First-principles data

In(101)/LaAlO<sub>3</sub>(11−20) interface by r2SCAN+rVV10 (remark: this method failed a lab check: a work of adhesion's change between two substrates) -> work of separation 0.670 J/m², work of adhesion (at most twice the metal's surface energy) 0.674 J/m², contact angle 72.3 degrees
BaNb/a-ZrO<sub>2</sub> gate stack by r2SCAN (remark: a learned potential made the glass) -> work function of the parted electrode 2.36 eV, unrelaxed work of separation 2.45 J/m²
orthorhombic TiMo<sub>3</sub>(114) [#71] by r2SCAN -> surface energy 3.0 J/m²
RbLaO<sub>2</sub>(0001) (R-3m) contacted by C(0001) (P6<sub>3</sub>/mmc) by r2SCAN+rVV10 with HSE06 band edges (remark: this method failed a lab check: a barrier's change between two metals on one substrate) -> electron barrier 4.01 eV, hole barrier 0.733 eV
ZnO(0001)A (P6<sub>3</sub>mc) contacted by Ir<sub>2</sub>P(111) (Fm-3m) by r2SCAN+rVV10 with HSE06 band edges (remark: this method failed a lab check: a barrier's change between two metals on one substrate) -> electron barrier 0.809 eV, hole barrier 1.71 eV
VTe<sub>2</sub> contact to 1L α-In<sub>2</sub>Se<sub>3</sub> (tetrahedral In down) by r2SCAN+rVV10 with HSE06 band edges (remark: this method failed a lab check: a barrier's change between two contacts, against spectra) -> electron barrier 0.865 eV, hole barrier 0.673 eV
NdCd(110) (Pm-3m)/BN(0001) (P6<sub>3</sub>/mmc) interface by r2SCAN+rVV10 (remark: this method failed a lab check: work of separation) -> work of separation 0.313 J/m²
Fm-3m Pt(100) on Fm-3m BaO(100), fit 2 by r2SCAN+rVV10 with HSE06 band edges (remark: this method failed a lab check: a barrier's change between two metals on one substrate) -> electron barrier 1.31 eV, hole barrier 1.92 eV
VNi<sub>3</sub>(001) (I4/mmm)/NbRh<sub>3</sub>(100) (Pm-3m) interface by r2SCAN+rVV10 -> work of separation 5.13 J/m², shortest distance across 2.36 Å, contact potential -0.124 eV
Al(111) (Fm-3m)/NbB<sub>2</sub>(10-11) (P6/mmm) interface, coincidence cell 2 by r2SCAN+rVV10 -> work of separation 2.23 J/m², shortest distance across 2.23 Å, contact potential -0.417 eV
ZrS<sub>2</sub>(0001) (P-3m1) deposited on SrTe(100) (Fm-3m) by r2SCAN+rVV10 with HSE06 band edges -> valence offset (film less substrate) -1.71 eV, conduction offset (film less substrate) -2.24 eV
P63/mmc Nb2GaC(0001) on R3m BaTiO3(11-20) by r2SCAN+rVV10 (remark: this method failed a lab check: work of separation) -> work of separation 2.16 J/m²
ZrIr<sub>3</sub>(110) (Pm-3m)/Sr<sub>3</sub>GeO(100) (Pnma) interface by r2SCAN+rVV10 (remark: this method failed a lab check: work of separation) -> work of separation 2.41 J/m²
Ti<sub>2</sub>AlN(0001) (P6<sub>3</sub>/mmc)/TiN(100) (Fm-3m) interface, coincidence cell 2 by r2SCAN+rVV10 -> work of separation 3.08 J/m², shortest distance across 2.10 Å, contact potential 2.06 eV
OsSb<sub>2</sub>(010) (Pnnm) contacted by Co(111) (Fm-3m) by r2SCAN+rVV10 with HSE06 band edges (remark: this method failed a lab check: a barrier's change between two metals on one substrate) -> electron barrier -0.00144 eV, hole barrier 0.886 eV
InSe(0001) (R3m)/BeTe(111)B (F-43m) interface by r2SCAN+rVV10 -> work of separation 0.432 J/m², shortest distance across 2.26 Å, interface dipole -1.01 eV
Im-3m Ta(110) on R-3m RbLaO2(10-14) by r2SCAN+rVV10 with HSE06 band edges (remark: this method failed a lab check: a barrier's change between two metals on one substrate) -> electron barrier 0.980 eV, hole barrier 3.77 eV
HfMo<sub>2</sub>(111) (Fd-3m)/BaAu<sub>2</sub>O<sub>4</sub>(110) (I4<sub>1</sub>/a) interface by r2SCAN+rVV10 -> shortest distance across 1.97 Å, interface dipole -0.209 eV
P4/nmm LaCuOSe(102) on F-43m CuI(110) by r2SCAN+rVV10 -> work of separation 0.612 J/m², shortest distance across 1.87 Å, interface dipole -0.922 eV
P4/nmm SrHBr(001) on C2/m Ga2O3(100) by r2SCAN+rVV10 -> work of separation 0.297 J/m², shortest distance across 2.98 Å, interface dipole -0.282 eV
MoSSe/MoSeTe van der Waals heterostructure by r2SCAN+rVV10 -> binding energy 17.6 meV/Å², spacing 3.77 Å, interface dipole 0.0724 eV
Ir<sub>2</sub>P(111) (Fm-3m)/NaHF<sub>2</sub>(01-12) (R-3m) interface by r2SCAN+rVV10 -> shortest distance across 2.53 Å, interface dipole 0.723 eV
BaSb<sub>2</sub>O<sub>6</sub>(10-12) (P-31m)/CaSb<sub>2</sub>O<sub>6</sub>(10-12) (P-31m) interface by r2SCAN+rVV10 -> work of separation 2.52 J/m², shortest distance across 1.97 Å, interface dipole -0.114 eV
Te(10-10) (P3<sub>1</sub>21)/GaN(100) (F-43m) interface by r2SCAN+rVV10 -> work of separation 2.02 J/m², shortest distance across 1.95 Å, interface dipole -2.72 eV